Computed values

crystal  symmetry  case  theory  remark  lowest zone-center optical phonon frequency (negative if imaginary) [cm-1]
gamma-CuTi-type ZrAg  -  -  EAM (force field)  doubtful: it relaxed to a cell whose proportions differ from the given one's by over 8%  116.4
Pb2SSe  P4/nmm  +2.25% shear strain between [100] and [001]  rVV10  -  12.98
YSc2In2N5  Imm2  -  DFT-LDA  -  101.3
WTa3Si4  Pmm2  -  PET-MAD-S 1.6 (machine-learned potential)  doubtful: it relaxed to a cell whose proportions differ from the given one's by over 8%  99.49